## Ca3In2Ga in P-3m1
DFT-r2SCAN results
interband ε2 averaged over 800–2500 nm: 13

## zirconium nitride fluoride in P2_1/c
DFT-r2SCAN results
C11: 258 GPa
C12: 92.9 GPa
C13: 108 GPa
C22: 338 GPa
C23: 70.8 GPa
C33: 347 GPa

## Ti3TaC4 in Pm-3m
DFT-r2SCAN results
absorption cross section per particle volume (C_abs/V) for a small sphere immersed in water, 400 to 700 nm: 9.0 μm²/μm³
absorption cross section per particle volume (C_abs/V) for a small sphere immersed in water, 700 to 1350 nm: 9.5 μm²/μm³

## AcTeF in P-6m2
DFT-HSE06 results
calculated electronic band gap: 1.76 eV

## CaLaIn2 in P4/mmm
DFT-r2SCAN results
interband part of Im ε(ω) at a photon energy of 3 eV: 7.5
interband part of Im ε(ω) at a photon energy of 5 eV: 5.4

## RbCmS4 in P4/nbm
r²SCAN+rVV10 results
ΔE to next VB (same spin): 0.61 eV

## Pd4Cu3Ag2 in C2/m
DFT-r2SCAN results
formation energy from the elements: -0.05 eV atom⁻¹

## Ti2VZn in P4/mmm
DFT-r2SCAN results
C11: 157 GPa
C12: 108 GPa
C13: 101 GPa
C33: 152 GPa
C44: 88.2 GPa
C66: 74.4 GPa

## C18H12FNO3 in P-1
r²SCAN+rVV10 results
electric field gradient Vzz at N: -11.2 ×10²¹ V/m²
nitrogen electric field gradient (EFG) asymmetry parameter: 0.07
unsigned quadrupole coupling constant (QCC) of N: 5.55 MHz
N NQR frequency ν_NQR (highest line): 4.27 MHz
electric field gradient Vzz at F: 27.5 ×10²¹ V/m²
fluorine electric field gradient (EFG) asymmetry parameter: 0.16

## TaMn3 in R-3m
DFT-r2SCAN results
bulk resistivity times mean free path along the axis where the product is largest: 34.1 ×10⁻¹⁶ Ω m²

## La3Co3Sb in P2_1/m
DFT-r2SCAN results
total DOS at the Fermi energy calculated with SOC: 0.66 per eV per atom

## EuCrGeO5 in Pbam
r²SCAN+U results
electron effective mass along b: 28 m₀